DFT results

Task: estimate the optB86b-vdW result for ThSe2Cl2 in #12 (-3% isotropic strain within the (001) plane).
Answer: calculated smallest direct gap 1.244 eV